DFT results

DFT (PBEsol) gives LaIrAg (Imma) a lowest optical phonon at the zone centre (negative if imaginary) of 38.27 cm⁻¹.

HSE06+D3(BJ) predicts that VMgI$_4$ (C2/m) (120° spiral magnetic order) has a computed band gap of 3.8 eV.

DFT (PBEsol) predicts that ZrMnY$_2$S$_6$ (R3) (up-up-down spin configuration) has a mean distance to the nearest neighbour of 2.530 Å.

HSE12s gives calcium dioxide (Pa$\bar{3}$) a computed smallest direct gap of 6.301 eV.

PET-OMat-S (machine-learned potential) gives Pb4CdS2Se3 (R-3m) a formation energy of -0.5 eV per atom.

DFT (PBEsol) gives Ni$_2$PtMnW$_2$ (P4mm) ((100) in-plane biaxial strain of +1.6%) a computed band gap of 0.0 eV.

rigid-ion Morse (force field) gives barium metasilicate (R$\bar{3}$m) ((0001) in-plane biaxial strain of -1.5%) a volume of 12 Å³ per atom.

rev-vdW-DF2 predicts that MoNb$_2$TaS$_8$ (Pmm2) (uniaxial [100] strain of -0.5%) has a density of states within about 0.4 eV of the Fermi level of 0.590 states/eV per atom, an energy relative to the unstrained cell of 0.294 meV/atom and a uniaxial stress, positive in tension of -0.880 GPa.

BEEF-vdW gives NaCuSe (P63/mmc) a formation energy of -0.6 eV per atom.

vdW-DF3-opt2 gives rock-salt mercury(II) sulfide (Fm$\bar{3}$m) (remark: doubtful: it includes the strain energy of another functional's geometry) a formation energy of -0.1 eV per atom. When HgS (phase not stated) is measured, the formation enthalpy is -58.2 kJ/mol (298 K).

HSE06 hybrid DFT gives FeV$_5$ (Cmmm) (remark: without LO-TO splitting) a highest zone-center phonon frequency of 329 cm⁻¹.

DFT-LDA gives BiTi (Pm$\bar{3}$m) a computed band gap of 0.0 eV.

PET-OMAD-S+D3(BJ) (machine-learned potential) predicts that C$_8$H$_{12}$N$_4$ (P$\bar{1}$) (under an applied pressure of 1 GPa) (remark: without LO-TO splitting) has a highest zone-center phonon frequency of 3084 cm⁻¹.

AM05 predicts that Zn$_3$AuSr$_4$ (Pmm2) ((001) in-plane biaxial strain of -3%) has a computed band gap of 0.0 eV.

r2SCAN meta-GGA predicts that WVTa$_2$C$_3$ (Cm) has a density of 12.93 g/cm³, a mean distance to the nearest neighbour of 2.091 Å, a lattice constant a of 10.28 Å, a lattice constant b of 3.083 Å, a lattice constant c of 5.266 Å and a β of the conventional cell of 103.3 °.

mBEEF gives Al$_5$GaN$_5$Sb (P3m1) (remark: doubtful: it includes the strain energy of another functional's geometry) a formation energy of -1.2 eV per atom.